{"formula": "reaction CH3OH* → CH3O* + H* on Ru(0001) precovered with 1.3 DMBD per nm²", "case": "1.59 nm² cell, dmbd: 2,3-dimethylbutadiene", "xc": "rev-vdW-DF2", "remark": "this method missed its lab check on clean surfaces' barriers; the clean surface's cell may differ in width", "energy of the transition state less that on the clean surface, both relative to the gas [eV]": -0.05}